{"formula": "Al2TeSe2", "sg": "I41md", "xc": "r2SCAN+rVV10", "shear modulus [GPa]": 20, "elastic modulus (E) [GPa]": 49}
{"formula": "hexagonal ScTaGe", "sg": "P-62m", "xc": "r2SCAN", "shear modulus [GPa]": 64, "elastic modulus (E) [GPa]": 164}